Relaxed structures from a DFT study of a free-standing 0.47 nm diameter [10-10] nanowire of Ni2Al3 (P-3m1); 9 atoms per repeat

They can include metastable forms, forms that only their symmetry keeps from distorting, and reference structures, such as a clean host or a free molecule. Many lattices were held, and may come from another functional.

A wire (5 Al and 4 Ni atoms), relaxed in PBEsol:
9
Lattice="6.9292 0 0 0 15.2 0 0 -7.6 13.1636" pbc="T F F"
Al 0.281 3.144 5.106
Al 4.604 2.689 5.279
Ni 2.427 2.936 5.975
Ni 5.653 4.642 6.065
Al 3.338 5.089 6.223
Ni 1.022 4.788 6.584
Ni 4.244 3.377 7.55
Al 6.391 4.009 8.182
Al 2.066 3.524 8.272

A wire (5 Al and 4 Ni atoms), relaxed in r2SCAN:
9
Lattice="6.9292 0 0 0 15.2 0 0 -7.6 13.1636" pbc="T F F"
Al 0.275 3.159 5.074
Al 4.605 2.706 5.277
Ni 2.422 2.929 5.958
Ni 5.655 4.639 6.083
Al 3.34 5.066 6.232
Ni 1.022 4.778 6.579
Ni 4.247 3.363 7.564
Al 6.394 4.026 8.205
Al 2.066 3.535 8.263

A wire (5 Al and 4 Ni atoms, net moment 0.8 μB), relaxed in r2SCAN:
9
Lattice="6.9292 0 0 0 15.2 0 0 -7.6 13.1636" pbc="T F F"
Al 0.278 3.186 5.06
Al 4.614 2.707 5.278
Ni 2.419 2.921 5.953
Ni 5.653 4.644 6.081
Al 3.34 5.054 6.243
Ni 1.025 4.786 6.589
Ni 4.25 3.35 7.567
Al 6.392 4.036 8.207
Al 2.056 3.515 8.257
